Calculated properties

crystal & system & functional & remark & result \\
\hline
isolated neutral C–Ga atom pair & lowest-lying state found, classical elastic scattering, repulsive part of the interaction, Ga initially at rest, vs. C lab kinetic energy & scalar-relativistic r2SCAN & not checked against measurements & nuclear stopping cross section (at 117 eV) 61.9 eV Å²; nuclear stopping cross section (at 352 eV) 102 eV Å²; nuclear stopping cross section (at 1172 eV) 161 eV Å²; nuclear stopping cross section (at 3517 eV) 200 eV Å² \\
a-Ta2O5 with an OH site density of 4.7 sites/nm² & reaction MoCl5 → MoCl4* + Cl* at a full inhibitor layer of (dimethylamino)trimethylsilane (bound by SiMe3(NMe2) + H* → SiC3H9* + C2H7N; 3.9 per nm²), less one molecule per cell,, lateral cell area: 1.27 nm² & optB88-vdW//r2SCAN+rVV10 & not checked against measurements; a product has no bond to the surface, and might desorb; one patch of a glass that a learned potential made; the slab has a lower form & reaction energy (from the separated reactants to the adsorbed products) -1.23 eV \\
gaseous Ru(Me-amd)(CO)2 & name: dicarbonyl(N,N'-dimethylacetamidinato)ruthenium & ωB97M-V//ωB97X-D3(BJ) & not checked against measurements; a ground state's spin is unsure & adiabatic ionization energy 7.03 eV \\
amorphous Si3N4, surface groups: 4.3 NH2/nm² + 4.3 NH/nm² & reaction [C2H3O2]* + TiCl4 → Cl* + [C2H3O2]TiCl3 at a full inhibitor layer of acetic acid (bound by AcOH + NH2* → C2H3O2* + NH3; 4.3 per nm²), 1.16 nm² supercell, gas pressure 10 Pa & transition-state theory on rev-vdW-DF2//r2SCAN+rVV10 & not checked against measurements; its edge-sharing tetrahedra may be unusually reactive; one patch of a glass that a learned potential made; the slab has a lower form; with estimated vibrations & log10 of the net rate per site in s⁻¹, ignoring competing reactions (150 °C) -8.6; log10 of the net rate per site in s⁻¹, ignoring competing reactions (250 °C) -7.1; log10 of the net rate per site in s⁻¹, ignoring competing reactions (350 °C) -6.0 \\
free-standing (210) slab of antipolar orthorhombic (Pbca) ZrO2 with 7 cation layers & Miller indices referred to a 10.1 × 5.3 × 5.1 Å cell, clean surface & r2SCAN+rVV10 & not checked against measurements & mean bond length in cation layer 7 (counted from the face with the higher vacuum level) 2.076 Å \\
clean Cu(111) surface & reaction HfCp(NMe2)3 → C11H22HfN3* + H* (by C-H scission; HfCp(NMe2)3 = (cyclopentadienyl)tris(dimethylamido)hafnium) at a full inhibitor layer of hexanethiol (bound by HexSH → C6H13S* + ½ H2; 6.1 per nm²), less one molecule per cell,, lateral cell area: 1.48 nm² & r2SCAN+rVV10 & not checked against measurements; a lower path may exist; a surface atom is drawn up, over an unknown barrier; from a constrained structure, not a true saddle & transition-state energy (relative to the separated reactants) 3.80 eV; activation barrier (from the adsorbed state) 4.40 eV; shift of the transition-state energy by the inhibitor (inhibited less uninhibited surface, each at its best site) 4.44 eV \\
reaction Mo((CH3)3CN)2(N(CH3)2)2(NH2)* → Mo((CH3)3CN)2(N(CH3)2)(NH2)* + N(CH3)2* on Mo/N-terminated β-Mo2N(001) & - & harmonic transition-state theory on rev-vdW-DF2 & this method missed its lab check on barriers & log10 of the forward rate constant in s⁻¹ (200 °C) 11.4; log10 of the forward rate constant in s⁻¹ (300 °C) 11.7; log10 of the forward rate constant in s⁻¹ (400 °C) 11.9; log10 of the backward rate constant in s⁻¹ (300 °C, per site at unit coverages) -5.7 \\
amorphous ternary oxide containing indium and zinc in a mole ratio of 1 to 3 & O atom (neighbours Zn at 2.01 Å (which has 3 O), Zn at 2.07 Å (4 O), Zn at 2.15 Å (4 O), In at 2.16 Å (5 O); 1.75 Å from the defect) at an O vacancy holding one H (charge +1; as H on metal; the missing O was bonded to 1 In and 3 Zn; nearest metals Zn at 1.7 Å, In at 2.1 Å, Zn at 2.2 Å, Zn at 2.5 Å and Zn at 3.1 Å) & HSE06 on r2SCAN geometries & such values missed their lab check; a learned potential made the glass & quadrupole coupling C_Q of ¹⁷O 3.22 MHz; field-gradient asymmetry η 0.70 \\